First-principles data

When TiZrO4 (R-3m) is calculated with GGA-PBE (remark: doubtful: it includes the strain energy of another functional's geometry), the formation energy is -3.04 eV per atom. As measured, TiZrO4 (Pbcn) has a formation enthalpy of -2024.1 kJ/mol (298 K).

When PdNi3Ti2Si2 (#25) is calculated with PET-OMat-S (machine-learned potential), the formation energy is -0.60 eV per atom.

When mercury(II) phosphide (#206) is calculated with r²SCAN+D4+SOC (remark: doubtful: it includes the strain energy of another functional's geometry), the formation energy is 0.17 eV per atom.

When La2GaAlO6 (P4/mcc) is calculated with GGA-PBEsol, the formation energy is -3.12 eV per atom.

We ran PW91 on Hg2Zn2SeSTe2 (#25) and found that its formation energy is -0.36 eV per atom.

When Pb4SSe2Te (#6) is calculated with MS2 (remark: doubtful: it includes the strain energy of another functional's geometry), the formation energy is -0.45 eV per atom.

When Co2AgCu3 (#6) is calculated with GGA-PBEsol, the formation energy is 0.21 eV per atom.

We ran r²SCAN on CuBSe2 (#156) (remark: doubtful: it includes the strain energy of another functional's geometry) and found that its formation energy is 0.05 eV per atom.

When La2TiCoS6 (#225) is calculated with GGA-PBE (remark: doubtful: it includes the strain energy of another functional's geometry), the formation energy is -1.35 eV per atom.

We ran revPBE on ZrSi5Ge5C (#8) and found that its formation energy is 0.09 eV per atom.

When germanium monosulfide (#216) is calculated with rev-vdW-DF2, the formation energy is -0.03 eV per atom. As measured, GeS (Pnma) has a formation enthalpy of -69 kJ/mol (298 K).

When Ga5InP6 (P3m1) is calculated with LDA (remark: doubtful: it includes the strain energy of another functional's geometry), the formation energy is -0.34 eV per atom.